DFT results

211 MAX phase Zr2AlC by r2SCAN -> crystal density 5.29 g/cc, energy relative to competing phases 47 meV per atom, cohesive energy per atom 6.39 eV/atom, electronic density of states at the Fermi level N(E_F) 0.29 per eV per atom [expt.: density 5.3 g/cm³ (theoretical density from lattice parameters)]